Computed values

Within r2SCAN+rVV10, V_{Ag}^{0} (8-fold site) in FeAg3F7 in Cmmm, no. 65 (pure-element reservoirs, 33-atom supercell) (remark: not the ground state) is found to have a defect formation enthalpy ΔHf of 1.08 eV.
Within TM, a neutral Pd vacancy (7-fold site) in Pd2Te3 in P-3m1 (30-atom cell, Te-rich) (remark: doubtful: it includes the strain energy of another functional's geometry) is found to have a defect formation enthalpy ΔHf of 0.34 eV.
Within rMS-RPBEl, Sb_{Ta}^{0} in Ti2TaSb in P4_2/mmc, no. 131 (pure-element reservoirs, 32-atom supercell) (remark: doubtful: it includes the strain energy of another functional's geometry) is found to have a defect formation enthalpy ΔHf of 0.09 eV.
Within r2SCAN+SOC, Ta_{W}^{0} (site 3 of 3) in TaW3Mo2N6 in Cm, no. 8 (pure-element reservoirs, 36-atom supercell) (remark: doubtful: it includes the strain energy of another functional's geometry) is found to have a defect formation enthalpy ΔHf of -2.47 eV.
Pd_{Sb}^{0} (site 2 of 2) in Pd12InSb3 in P4/mmm, no. 123 (pure-element reservoirs, 32-atom supercell) was studied in GAM (remark: doubtful: it includes the strain energy of another functional's geometry), where its defect formation enthalpy ΔHf equals 1.62 eV.
A neutral Pd vacancy in Pd2Au in I4/mmm (27-atom cell, Pd-rich) was studied in DFT-PBEsol, where its defect formation enthalpy ΔHf equals 1.35 eV.
V_{Rb}^{0} in RbPb2Br5 in I4/mcm, no. 140 (pure-element reservoirs, 32-atom supercell) was studied in DFT-PBEsol, where its defect formation enthalpy ΔHf equals 4.60 eV.
Within hybrid DFT (HSE06), H_{i}^{0} in BaSrGa2Al2 in P4mm, no. 99 (pure-element reservoirs, 24-atom supercell) (remark: doubtful: it includes the strain energy of another functional's geometry) is found to have a defect formation enthalpy ΔHf of -0.39 eV.
V_{O}^{0} in Ti8C5O3 in R-3m, no. 166 (pure-element reservoirs, 32-atom supercell) was studied in DFT (r2SCAN), where its defect formation enthalpy ΔHf equals 5.07 eV.
Mg_{Sn}^{0} in Mg2Au4CuSn in R-3m, no. 166 (pure-element reservoirs, 32-atom supercell) was studied in PET-OMat-S (machine-learned potential), where its defect formation enthalpy ΔHf equals -0.95 eV.
Within r2SCAN+rVV10, a neutral Mo vacancy (next to 3 Co, 10 Mo and 1 Ti) in TiMo6Co in C2/m (24-atom cell, from the pure elements) (remark: doubtful: it includes the strain energy of another functional's geometry) is found to have a defect formation enthalpy ΔHf of 2.94 eV.
Within DFT-PBEsol, a neutral Ti vacancy in TiMo7 in R-3m (32-atom cell, Ti-rich) is found to have a defect formation enthalpy ΔHf of 4.10 eV.
Within DFT (r2SCAN), V_{Pt}^{0} in PtInF6 in P-1, no. 2 (pure-element reservoirs, 32-atom supercell) (remark: doubtful) is found to have a defect formation enthalpy ΔHf of -0.26 eV.
Within r2SCAN+SOC, Sb_{In}^{0} (site 2 of 3) in In5AlSb6 in P-4m2, no. 115 (pure-element reservoirs, 24-atom supercell) (remark: doubtful: it includes the strain energy of another functional's geometry) is found to have a defect formation enthalpy ΔHf of 1.83 eV.
Within DFT (r2SCAN), V_{Ge}^{0} in Ge2Si in I4_1/amd, no. 141 (30-atom supercell, Ge-rich conditions) is found to have a defect formation enthalpy ΔHf of 3.60 eV.
Cu_{Ni}^{0} (next to 7 Cu, 4 Ni and 1 Ta) in TaNi6Cu5 in P2/m, no. 10 (pure-element reservoirs, 24-atom supercell) was studied in hybrid DFT (HSE06) (remark: doubtful: it includes the strain energy of another functional's geometry), where its defect formation enthalpy ΔHf equals 0.05 eV.